DFT results

Calculations on a Ga atom (bonded to 4 O; 2.62 Å from the defect) at an O vacancy (charge +2; the missing O was bonded to 1 In, 1 Ga and 2 Zn; nearest metals Zn at 2.0 Å, Zn at 2.3 Å, In at 2.6 Å, Ga at 2.6 Å and In at 3.3 Å) in amorphous indium gallium zinc oxide with an atomic ratio of In:Ga:Zn = 3:1:2 with LAK on r²SCAN geometries (remark: such values missed their lab check; a learned potential made the glass) yield a ⁷¹Ga quadrupolar coupling constant C_Q of 12.3 MHz.
Calculations on the reaction O-AlMe2* + H2O → O-AlMe(OH)* + CH4 (co-reactant's ligand exchange; following O-H* + AlMe3 → O-AlMe2* + CH4; the grafted Al is bonded to one O and one OH of the surface) on a-InGaZnO4 with 6.9 OH/nm² (surface supercell of 1.16 nm²) with transition-state theory on ωB97M-V//r²SCAN+rVV10 (remark: r2SCAN+rVV10 missed its lab check on barriers; one patch of a glass that a learned potential made; other bonds change too; the barrier may be largely the molecule's release from another site) yield a log10 of the rate constant in s⁻¹ from the adsorbed state at 300 °C of 4.6 and a log10 of the rate constant in s⁻¹ from the adsorbed state at 400 °C of 5.8.
Calculations on AlMe3 adsorbed on α-cristobalite SiO2(101) with 4.9 Si-CH3 per nm² (molecular adsorption, coverage 0.61 nm⁻²) with HSE06-D3//r²SCAN+rVV10 (remark: not checked against measurements) yield an adsorption energy referenced to half a gas-phase Al2Me6 dimer of 0.04 eV.
Calculations on an H atom (neighbours In at 1.86 Å (which has 4 O); nearest O at 2.43 and 2.69 Å) with the most spin in its sphere at interstitial H (charge 0; as H on metal; nearest metals In at 1.9 Å, Ga at 2.5 Å, In at 3.0 Å, Zn at 3.2 Å and In at 3.3 Å) in amorphous In-Ga-Zn oxide (In:Ga:Zn = 2:1:1) with HSE06 on r²SCAN geometries (remark: a learned potential made the glass; the structure isn't a minimum in HSE06; this form is never the stable one in HSE06) yield a s contribution to the local spin moment in the PAW sphere of 0.226 electrons.
Calculations on Ca-doped m-HfO2 (P21/c), 3.12 cat% Ca, with 1.56% compensating O vacancies (coherent with the (001) plane of the polar phase at +3% biaxial strain, in its own most stable orientation, one SQS supercell (Hf31CaO63)) with HSE06 on r²SCAN+rVV10 geometries (remark: not checked against measurements) yield an energy of the highest filled state with respect to the polar Pca2_1 film's, with the anions as the alignment reference of -0.01 eV and an E_CBM − E_CBM(polar Pca21 film), aligned at the anions of 0.31 eV.
With ωB97X-D3(BJ), we obtain for gaseous Ni(CO)2(PMe3) (name: dicarbonyl(trimethylphosphine)nickel) a zero point energy (ZPE) of 3.565 eV.
Calculations on fluorite AuAl2(110) with a flat, clean surface (p(1×1) cell) with r²SCAN + Boltzmann transport (remark: this method missed its lab check on pure metals; the bare face reconstructs in a wider cell) yield a diffuse scattering fraction 1 - p (0 for specular scattering) of 0.237, a resistivity increase due to surface scattering times film thickness, per surface, for thick films, averaged over the direction of current flow of 4.21 μΩ cm nm, an excess resistivity × film thickness per surface, thick-film limit, for current flow along [1-10] of 2.77 μΩ cm nm, an excess resistivity × film thickness per surface, thick-film limit, for current flow along [001] of 5.65 μΩ cm nm, an unrelaxed 1 − p, with p the Fuchs specularity parameter (0 for specular reflection) of 0.221 and an excess resistivity × film thickness per surface, thick-film limit, assuming completely diffuse surface scattering of 17.76 μΩ cm nm.
Calculations on ZnO (P63mc) with I on 2.78% of the O sites (1.2×10²¹ cm⁻³) (periodic array of neutral dopants, at the undoped r2SCAN lattice, no spin-orbit coupling) with r2SCAN (remark: the same calculation in HSE06 missed its lab check) yield an εF − εv of 2.449 eV, an increase in the optical absorption threshold energy of 1.353 eV, an optical effective mass of the conduction electrons of 0.467 m_e and an unscreened Drude plasma energy of 1.86 eV.
Calculations on the K_{Ge} defect in Ge with r2SCAN yield an unpaired electron count at charge -1 of 0.0, an unpaired electron count at charge -2 of 1, an unpaired electron count at charge -3 of 0.0 and an on-site magnetic moment of K in the -2 charge state, integrated over the PAW sphere of 0.02 Bohr magnetons.
With r²SCAN+rVV10, we obtain for the etch step (*N)2(*NH)Si(NH2) + H2O(g) → (*N)2(*NH)Si(OH) + NH3(g) (H2O replacing NH2) on a-Si3N4 surface at coverages of 4.3 nm⁻² for NH2 and 4.3 nm⁻² for NH (surface Si with pre-reaction bonds to N of 1.71, 1.71, 1.81 and 1.85 Å, of which the 1.71 Å one breaks, lateral cell area 1.16 nm²) (remark: not checked against measurements; its edge-sharing tetrahedra may be unusually reactive; one patch of a glass that a learned potential made; one site of one small amorphous model; other bonds change too; the surface is metastable, as it has a lower form) a ΔE_rxn with reactants and products at infinite separation of -0.21 eV and a reaction energy ΔEr (free reactants to adsorbed products, desorption excluded) of -0.76 eV.
With ωB97M-V//PBE0-D3(BJ), we obtain for the gas-phase reaction PH2(NiPr2) → PH3 + iPrN=CMe2 (remark: not checked against measurements) an enthalpy change of the reaction at 298 K of 49.3 kJ/mol, a Gibbs energy change on reaction at 298 K and 1 bar of -2 kJ/mol, a Gibbs energy change on reaction at 500 K and 1 bar of -37 kJ/mol and a Gibbs energy change on reaction at 700 K and 1 bar of -72 kJ/mol.
Calculations on a Zn atom (bonded to 4 O at 1.88 to 2.08 Å) (the lower in coupling of 2 such) in amorphous In-Zn mixed oxide with a molar In-to-Zn ratio of 1:5 (defect-free, melt-quenched sample 1) with HSE06 on r²SCAN geometries (remark: such values missed their lab check; a learned potential made the glass) yield an electric quadrupole interaction constant C_Q(⁶⁷Zn) of -31.6 MHz.